Computed values

Cs3AgBr4 (Pm-3m) was studied in DFT (LDA) (remark: doubtful: the cell and its end members may not have kept one structure), where its energy of mixing from AgBr and CsBr in the Fm-3m structure equals 204.5 meV/atom.